compound; symmetry; theory; E_ads(H) − E_ads(OH) (r²SCAN) [eV]
Nb₄GaB; P4/mcc; DFT (r2SCAN); 1.04